r2SCAN on HSE06 geometries run on aluminum nitride (AlN), complex formed by a Ga-on-Al substitution and H in an interstitial position, charge 0, spin 1/2, about Cs symmetry, nucleus: Ga with 4 N at 1.94 to 1.95 Å, part of the defect, 2.46 Å from the atom with the most spin (remark: this charge is never the stable one) finished: net spin on the atom (in its Voronoi cell) = 0.000 electrons
harmonic transition-state theory on RPBE//rev-vdW-DF2 run on reaction SiH3CH3* → CH3* + SiH3* on Ni-terminated δ-Ni2Si(100) (axes b < a < c) precovered with 13.4 Si per nm², in-plane cell area 1.05 nm² (remark: the surface itself rearranges; the reactant is unbound in this method, so this means little) finished: log10 of the forward rate constant in s⁻¹ (200 °C) = -6.2, log10 of the forward rate constant in s⁻¹ (300 °C) = -3.1, log10 of the forward rate constant in s⁻¹ (400 °C) = -1.0